compound	symmetry	case	functional	remark	result
Ti(HN(CH3)2)(N(CH3)2)(NH2)Cp adsorbed on N/Ti-terminated TiN(100)	-	-	r²SCAN+rVV10//rev-vdW-DF2	the same calculation in rev-vdW-DF2 missed its lab check	formation energy (against Ti(s), CH4(g), NH3(g) and H2(g)) 6.42 eV
InGaZnO₄ in the amorphous state	-	O atom (bonded to 1 In, 2 Ga and 1 Zn; 3.01 Å from the defect) at interstitial H (charge +1; as a hydroxyl; nearest metals Ga at 2.4 Å, Ga at 2.7 Å, Zn at 2.7 Å, Ga at 2.8 Å and Ga at 3.2 Å)	r2SCAN meta-GGA	such values missed their lab check; a learned potential made the glass; includes a lasting rearrangement of the glass	quadrupole coupling C_Q of ¹⁷O -2.81 MHz; field-gradient asymmetry η 0.58
reaction Ru(C6H6)(chd)* → Ru(C6H6)* + chd* on Ru(0001) precovered with 7.5 NH per nm²	-	1.59 nm² cell, chd: 1,3-cyclohexadiene	rev-vdW-DF2	this method missed its lab check on clean surfaces' barriers; DFT didn't follow the whole path	activation barrier from the adsorbed reactant 2.21 eV; energy of the transition state relative to the gas-phase reactant 1.37 eV
solid MgNb2(C2H6O)2(OEt)12 (C2H6O has SMILES CCO)	-	molecular crystal, space group P-1, 1 formula unit per primitive cell, an ordered model of a disordered crystal	PBE0-D4//rev-vdW-DF2	the same calculation in rev-vdW-DF2 missed its lab check on differences between like compounds	static sublimation energy (no vibrations) 133.1 kJ/mol; sublimation enthalpy at 298 K (estimated as the static energy minus 2RT) 128.2 kJ/mol; D4 dispersion part of the static sublimation energy 190.3 kJ/mol
electron-impact fragmentation of GeCl(NH₂)₃ gas into the positive ion GeCl(NH₂)₂⁺ and the negative ion NH₂⁻	-	-	ωB97M-V//ωB97X-D3(BJ)	not checked against measurements	thermochemical threshold energy at 0 K 9.84 eV
the gas-phase dissociation NH2 → NH + H	-	-	B2GP-PLYP-D3(BJ)//ωB97X-D3(BJ)	not checked against measurements	bond dissociation energy at 0 K 3.89 eV
cubic InP	F-43m	Pb replacing In, charge state +1, free-carrier scattering neglected, defect concentration 1 × 10²⁰ cm⁻³	PBEsol (partly with r²SCAN force constants) + T-matrix and Boltzmann transport	the same calculation in r2SCAN missed its lab check on dopants that give free carriers	mean phonon-defect scattering rate from the mass change alone (0.5 THz) 0.044 ns⁻¹; mean phonon-defect scattering rate from the mass change alone (1 THz) 1.7 ns⁻¹; mean phonon-defect scattering rate from the mass change alone (1.5 THz) 42 ns⁻¹; mean phonon-defect scattering rate from the mass change alone (2 THz) 16 ns⁻¹; mean phonon-defect scattering rate from the mass change alone (3 THz) 2.4 ns⁻¹
gas-phase reaction NbCl4(NH2) → NbCl4 + NH2	-	-	a collision-limit estimate on r²SCAN-D4//PBE0-D3(BJ)	not checked against measurements	log10 of an upper bound on the high-pressure rate constant in s⁻¹ (200 °C) -12.3; log10 of an upper bound on the high-pressure rate constant in s⁻¹ (300 °C) -6.9; log10 of an upper bound on the high-pressure rate constant in s⁻¹ (400 °C) -3.2
elementary step O₂* → 2O* on Rh(111) with an O precoverage of 6.0 × 10¹⁴ atoms/cm²	-	in-plane cell area 1.01 nm²	optB88-vdW//rev-vdW-DF2	the same calculation in rev-vdW-DF2 missed its lab check on clean surfaces' barriers; any barrier to entering the layer is left out	energy of the transition state relative to the gas-phase reactant -0.96 eV
Sr,W-codoped polar orthorhombic ZrO₂ (Pca2₁) with 3.12% Sr and 3.12% W on the cation sites	-	cell and ions relaxed to zero stress, single Zr₃₀SrWO₆₄ SQS cell	r²SCAN+rVV10	-	effective coordination number of Sr 6.8; mean bond length of Sr 2.388 Å; effective coordination number of Zr 6.6; mean bond length of Zr 2.144 Å; effective coordination number of W 6.2; mean bond length of W 1.968 Å
NiSi₂	Fm-3m	Ti replacing Ni	r2SCAN meta-GGA	the real crystal may never be dilute in its defects	relaxation volume (192-site supercell) 13.5 Å³; distance from the defect atom to the nearest Si atom 2.47 Å; Bader charge of the Ti defect atom 1.14 e
rutile-structured TiO₂	-	(111) film strained 50% of the way to the lattice of SnO2, space group Cc, the ideal rutile cell's axes a ≤ b, single domain at 0 K and fixed strain	r²SCAN+rVV10 with PBEsol's Born charges and ε∞	this method missed its lab check; the cell is polar, so this may be a frozen ferroelectric's response; undoped rutile TiO2 comes out much too soft	mean static permittivity 228; static permittivity normal to the film 268; static permittivity along a 154; static permittivity along b 154; static permittivity along c 374
dual cation-doped m-HfO₂ (P21/c) with Y on 6.25% and Sc on 6.25% of cation sites and charge-compensating vacancies on 3.12% of O sites	-	cell and ions relaxed to zero stress, single Hf₂₈Y₂Sc₂O₆₂ SQS cell	r²SCAN+rVV10	-	effective coordination number of Y 6.7; mean bond length of Y 2.266 Å; effective coordination number of Hf 6.6; mean bond length of Hf 2.121 Å; effective coordination number of Sc 5.8; mean bond length of Sc 2.107 Å
Mn at the fcc Cu Σ13 (431)[-111] symmetric tilt boundary	-	areal solute density 1/0.98 nm⁻²	r2SCAN meta-GGA	not checked against measurements	free-surface segregation energy from a substitutional site in bulk Cu (negative if bound) (solute left where the cleavage finds it) -0.18 eV
the first transition state in the aqueous oxidation of the Si-C bond of Si(OH)3-CH3 (a cluster model of a low-k organosilicate) by peracetic acid	-	3 further explicit waters, etchant at 1 mol/L, multistep oxidation; at this point: Si-O forms	B3LYP-D4/C-PCM	-	Si-C distance (bond to the leaving group) 1.856 Å; magnitude of the imaginary frequency 126 cm-1; Si-O distance (forming bond) 2.343 Å; angle between the forming bond and the bond to the leaving group 80 degrees
gaseous MoCp2(OH)	-	name: bis(cyclopentadienyl)(hydroxo)molybdenum	binary-encounter-Bethe (BEB) theory on Hartree-Fock orbitals with an ωB97M-V threshold	not checked against measurements; Hartree-Fock's electronic state may differ from DFT's	electron-impact ionization rate coefficient (Maxwellian electrons, kT = 2 eV) 1.9e-15 m³/s; electron-impact ionization rate coefficient (Maxwellian electrons, kT = 3 eV) 9.9e-15 m³/s; electron-impact ionization rate coefficient (Maxwellian electrons, kT = 5 eV) 4.8e-14 m³/s; electron-impact ionization rate coefficient (Maxwellian electrons, kT = 10 eV) 2.1e-13 m³/s
p(2×2) asymmetric-dimer reconstruction of clean Ge(100)	-	N atom (in C9H24HfN3; bonded to 2 C and Hf) of the adsorbed product of the step Hf(NEtMe)4 → Hf(NEtMe)3* + NEtMe*, at a coverage of 0.78/nm²	HSE06 ΔSCF on r²SCAN+rVV10 geometries	not checked against measurements; the product may have lower forms	core-level N 1s binding-energy shift (relative to N bonded to 2 C and Hf in gaseous Hf(NEtMe)4) 0.25 eV
bare (-111) surface of the monoclinic polymorph of HfO₂	-	ordered monolayer of the carboxylic acid C12H24O3 (R-COOH → RCOO* + H*, R = 11-hydroxyundecyl, H* on a surface anion), Γ = 4.58 molecules nm⁻², 2/cell	r²SCAN+rVV10 on rev-vdW-DF2 geometries	this kind of calculation missed its lab check; such changes were mostly too negative	change in work function on coating (the step in the vacuum level, with no band bending) -0.50 eV
bare C54-TiSi2(001)	-	reaction hexyne → C6H9* + H* (by C-H scission; hexyne = 3-hexyne), 1.57 nm² cell	rev-vdW-DF2//r²SCAN+rVV10	not checked against measurements; the slab has a lower form	reaction energy (from the separated reactants to the adsorbed products) -2.51 eV
m-phase HfO₂ (P21/c) with a titanium content of 12.5% of all cations	-	cell and ions relaxed to zero stress, single Hf₂₈Ti₄O₆₄ SQS cell	r2SCAN meta-GGA	not checked against measurements	mean optical permittivity 4.80
dissociative electron capture by gaseous MoCl₃Br₂ to give MoCl₂Br₂ + Cl⁻	-	-	B2GP-PLYP-D3(BJ)//ωB97X-D3(BJ)	not checked against measurements	thermochemical threshold energy at 0 K -1.46 eV
Zn-Ti co-doped wurtzite AlN with 8.33% Zn and 8.33% Ti on the cation sites	-	cell and ions relaxed to zero stress, single Al₄₀Zn₄Ti₄N₄₈ SQS cell	DFT-LDA	-	static permittivity perpendicular to c (at fixed strain) 9.12; static permittivity along c (at fixed strain) 12.01
hydrogenated amorphous silicon carbonitride (SiCN:H) with 39% H (modelled as Si36N22C28H54)	-	reaction Si-C + HBr → Si-Br + H-C of one molecule with one Si-C bond, at one 1.89 Å bond picked as typical, with the attacked Si bonded to 3 N and 1 C, and the leaving C to 2 H and 2 Si at angles of 107°, 110° and 115° to the bond, in the product	r²SCAN+rVV10	the glass is a bond-switching model; the molecule splits at another bond first	distance from the attacked Si to the leaving C 3.31 Å; distance from the attacked Si to the molecule's Br 2.34 Å; distance from the molecule's Br to the transferred H 2.63 Å; distance from the leaving C to the transferred H 1.08 Å
nitrogen substituting for oxygen in amorphous indium gallium zinc oxide (In:Ga:Zn = 2:3:1)	-	charge +1, as N bonded to an O, with O bonded to Ga at 1.83 Å, In at 2.32 Å, and N bonded to Ga at 1.94 Å, In at 2.22 Å, In at 2.22 Å	r2SCAN meta-GGA	a learned potential made the glass	O-N bond length 1.538 Å; highest harmonic wavenumber of the defect's atoms, with the host held 810 cm-1; Bader charge of that O -0.92 e; Bader charge of that N -0.93 e
VN	P-6m2	Al migration by the interstitial mechanism	r2SCAN meta-GGA	-	Bader charge of Al (at the transition state) 2.25 e; magnetic moment of Al (at the transition state) 0.0 μB; relaxation volume (at the transition state) 18.0 Å³; shortest Al-N distance (at the transition state) 1.72 Å; shortest Al-V distance (at the transition state) 2.08 Å
hafnon (HfSiO₄)	-	Hf vacancy defect, μ_tot(q = -1) = 1 μB, μ_tot(q = -2) = 0 μB	r2SCAN meta-GGA	one charge is never the lowest (negative U); from an extrapolated curve; such barriers missed their lab check, and real ones can be far lower	classical capture barrier from the configuration-coordinate curves (hole capture at charge -2) 0.03 eV; Marcus capture barrier (hole capture at charge -2) 0.00 eV
dissociative electron capture by gaseous MoOClI to give MoOI + Cl⁻	-	-	CCSD(T)//ωB97X-D3(BJ)	not checked against measurements; some of this molecule's thresholds have a large triples correction	thermochemical threshold energy at 0 K 0.88 eV
Hf₂Si₂O₅N₂ in the amorphous state	-	reaction Si-N + H2O → Si-OH + H-N of one molecule with one Si-N bond, at one 1.69 Å bond picked as typical, with the attacked Si bonded to 3 O and 1 N, and the leaving N to 2 Si and 1 Hf at angles of 121° and 139° to the bond, before the molecule comes	r²SCAN+rVV10	a learned potential made the glass	Bader charge of the attacked Si 3.21 e; Bader charge of the leaving N -2.10 e
rutile TiO2 with 2 Sc for Ti and 1 O vacancy in 8 formula units	-	lowest arrangement found, (110) film at 0% biaxial strain, space group Imm2, the ideal rutile cell's axes a ≤ b, single domain at 0 K and fixed strain	r²SCAN+rVV10 with PBEsol's Born charges and ε∞	this method missed its lab check; for one orientation of the dopants; r2SCAN+rVV10 missed a lab check of how strain shifts anatase's soft mode; undoped rutile TiO2 comes out much too soft	polarization induced by 1 MV/cm (normal to the film, in the softer sense) 1.63 μC/cm²; energy density stored at 1 MV/cm (normal to the film, in the softer sense) 0.82 J/cm³
gas-phase reaction PdBr2 → PdBr + Br	-	-	a collision-limit estimate on ωB97M-V//PBE0-D3(BJ)	not checked against measurements; unsure, as CCSD(T) disagrees; a ground state's spin is unsure	log10 of an upper bound on the high-pressure rate constant in s⁻¹ (200 °C) -1.3; log10 of an upper bound on the high-pressure rate constant in s⁻¹ (300 °C) 1.7; log10 of an upper bound on the high-pressure rate constant in s⁻¹ (400 °C) 3.8
Mn on the Ni site at the (110) twin boundary in MnP-type NiSi	-	with 1.47 solute atoms per square nanometre	PBEsol + Landauer transport	the same calculation in r2SCAN missed its lab check on pure metals' clean boundaries; the functionals differ widely on the added resistance; what a magnetic solute adds depends strongly on the functional; the functionals differ on the solute's moment; may not be converged	specific resistance added to the clean boundary's 0.31 fΩ m²; specific resistance 1.46 fΩ m²; mean electron reflection probability 47.4 %; Landauer conductance per area 0.3246 ×10¹⁵ S/m²
Ir	Fm-3m	CTB on (111)	RPBE on r²SCAN geometries	not checked against measurements	fault energy 167 mJ/m²